| Formula | Space group | Case | Functional | Remark | Substitutional energy [eV] |
|---|---|---|---|---|---|
| NTa | P$\bar{6}$2m | Na$_{\mathrm{Ta}}$ defect (6-fold site), 1 of 18 replaced | GGA-PBEsol | - | 3.19 |
| Al$_{4}$Cu$_{3}$Ru | P4/mmm | In$_{\mathrm{Al}}$ defect, 1 of 16 replaced | r²SCAN+D3(BJ)-ATM | - | 1.25 |
| BiCu$_{3}$Sn$_{2}$ | P6$_{3}$/mmc | Sb$_{\mathrm{Sn}}$ defect, 1 of 12 replaced | HSE | - | -0.06 |
| Hf$_{8}$Si | I4/mmm | vanadium-on-Hf substitution (next to 10 Hf and 2 Si), 1 of 24 replaced | MACE-MPA-0 (machine-learned potential) | - | 0.47 |
| Ge$_{4}$La$_{2}$Pd$_{3}$Zn | C222 | Cu$_{\mathrm{Ge}}$ defect (site 2 of 3), 1 of 12 replaced | SOGGA11 | doubtful: it includes the strain energy of another functional's geometry | 0.86 |
| ordered Cd$_{0.25}$Zn$_{0.75}$O | P2$_{1}$ | F$_{\mathrm{O}}$ defect (site 1 of 4), 1 of 16 replaced | MS-PBEl | doubtful: it includes the strain energy of another functional's geometry | -0.35 |
| La3Al4Ge2 | C2/m | Sn substituting for Ge, 1 in 6 | PET-OMAD-S (machine-learned potential) | - | 0.31 |
| kesterite Cu$_{2}$Se$_{4}$SnZn | I$\bar{4}$ | Hf$_{\mathrm{Cu}}$ defect (site 1 of 2), 1 of 10 replaced | GGA-PBEsol | doubtful | -0.15 |
| NbS$_{8}$Ta$_{2}$W | P3m1 | P$_{\mathrm{S}}$ defect (site 4 of 8), 1 of 32 replaced | rVV10 | - | 2.08 |
| In3S4 | I41/amd | W substituting for In (6-fold site), 1 in 12 | MACE-MPA-0 (machine-learned potential) | doubtful | 1.11 |
| Al$_{8}$C$_{3}$N$_{4}$ | R$\bar{3}$m | Fe$_{\mathrm{Al}}$ defect (next to 1 C and 3 N), 1 of 24 replaced | GGA-PBEsol | - | 3.28 |
| IrNiV$_{6}$ | Pm$\bar{3}$ | Cu$_{\mathrm{Ir}}$ defect, 1 of 4 replaced | OFR2 | doubtful: it includes the strain energy of another functional's geometry | 2.36 |